Computed values

| Crystal | Symmetry | System | Theory | Remark | Isotropic HFCC of ⁸⁹Y [MHz] | ⁸⁹Y uniaxial hyperfine constant (A∥ − a<sub>iso</sub>)/2 [MHz] |
|---|---|---|---|---|---|---|
| cubic Y2O3 | Ia-3 | Al on Y's site, charge +1, spin 1/2, on the Y site with 6 O at a mean 2.28 Å, about C1 symmetry, nucleus: Y with 6 O at 2.21 to 2.35 Å, 2.32 Å from the atom with the most spin | r2SCAN on HSE06 geometries | the isotropic part lacks core polarization | 5.80 | -0.16 |
| hafnon (HfO<sub>4</sub>Si) | - | Si<sub>Hf</sub>–Y<sub>Hf</sub> pair, charge 0, spin 1/2, about Cs symmetry, nucleus: Y with 8 O at 2.20 to 2.50 Å, part of the defect, 2.5 Å from the atom with the most spin | PBEsol on HSE06 geometries | a lower, rearranged state exists; the isotropic part lacks core polarization | 2.36 | 0.00 |